r2SCAN+rVV10 with HSE06 band edges predicts that F-43m InAs(100) on I-42m Cu2CdSnTe4(001) has a valence offset (film less substrate) of 0.37 eV and a conduction offset (film less substrate) of 0.15 eV. r2SCAN+rVV10 with HSE06 band edges predicts that SnF$_{4}$ (001) [I4/mmm] on a ScPO$_{4}$ (110) [I4$_{1}$/amd] substrate has a valence offset (film less substrate) of -3.08 eV and a conduction offset (film less substrate) of -4.25 eV. r2SCAN+rVV10 with HSE06 band edges gives Cm ScAl3N4(010) [wurtzite (11-20)] on Fm-3m HfO2(110) a valence offset (film less substrate) of 1.20 eV and a conduction offset (film less substrate) of 0.80 eV. r2SCAN+rVV10 with HSE06 band edges predicts that P42/mnm SnO2(100) on Cmc21 Si2N2O(110) has a valence offset (film less substrate) of -1.12 eV and a conduction offset (film less substrate) of -4.91 eV. r2SCAN+rVV10 with HSE06 band edges gives Li$_{3}$NbO$_{4}$ (100) [I$\bar{4}$3m] on a KPrS$_{2}$ (10$\bar{1}$4) [R$\bar{3}$m] substrate (remark: 4f levels left out) a valence offset (film less substrate) of -2.18 eV and a conduction offset (film less substrate) of 0.23 eV. r2SCAN+rVV10 with HSE06 band edges gives I-42d AgGaTe2(101) on P-4m2 Si3Ge(112) [diamond structure (110)] a valence offset (film less substrate) of -0.32 eV and a conduction offset (film less substrate) of -0.09 eV. r2SCAN+rVV10 with HSE06 band edges gives As$_{2}$Te$_{3}$ (100) [C2/m] on a ZnO (10$\bar{1}$0) [P6$_{3}$mc] substrate a valence offset (film less substrate) of 1.50 eV and a conduction offset (film less substrate) of -0.36 eV. r2SCAN+rVV10 with HSE06 band edges gives CaF$_{2}$ (110) [Fm$\bar{3}$m] on an Ag$_{2}$GeO$_{3}$ (001) [P2$_{1}$2$_{1}$2$_{1}$] substrate a valence offset (film less substrate) of -3.83 eV and a conduction offset (film less substrate) of 4.42 eV. r2SCAN+rVV10 with HSE06 band edges gives F-43m AlP(100) on Fdd2 Sr3As4(010) a valence offset (film less substrate) of -0.36 eV and a conduction offset (film less substrate) of 0.77 eV. HSE06 predicts that AgInSe$_{2}$ (110) [I$\bar{4}$2d] on an AlInAs$_{2}$ (112) [P$\bar{4}$m2] [zincblende (110)] substrate, lattice match 2 (remark: not checked against measurements) has a valence offset (film less substrate) of -0.43 eV and a conduction offset (film less substrate) of -0.96 eV. r2SCAN+rVV10 with HSE06 band edges predicts that ZrO$_{2}$ (110) [Fm$\bar{3}$m] on a BeTe (110) [F$\bar{4}$3m] substrate has a valence offset (film less substrate) of -2.82 eV and a conduction offset (film less substrate) of -0.21 eV. r2SCAN+rVV10 with HSE06 band edges predicts that CuBSe$_{2}$ (101) [I$\bar{4}$2d] on a CaCN$_{2}$ (01$\bar{1}$2) [R$\bar{3}$m] substrate has a valence offset (film less substrate) of 1.16 eV and a conduction offset (film less substrate) of -1.35 eV. r2SCAN+rVV10 with HSE06 band edges gives Ge (110) [Fd$\bar{3}$m] on a LaLuO$_{3}$ (100) [Pnma] substrate a valence offset (film less substrate) of 3.54 eV and a conduction offset (film less substrate) of -2.35 eV. r2SCAN+rVV10 with HSE06 band edges gives InSe (0001) [R3m] on a BaWO$_{4}$ (101) [I4$_{1}$/a] substrate a valence offset (film less substrate) of 1.21 eV and a conduction offset (film less substrate) of -3.88 eV. r2SCAN+rVV10 with HSE06 band edges predicts that P-3m1 La2O3(0001) on P-3m1 CaZn2P2(0001) has a valence offset (film less substrate) of -3.07 eV and a conduction offset (film less substrate) of 0.71 eV. r2SCAN+rVV10 with HSE06 band edges gives Cmcm InVO4(011) on R-3m SmSI(0001) (remark: 4f levels left out) a valence offset (film less substrate) of -2.07 eV and a conduction offset (film less substrate) of -0.60 eV.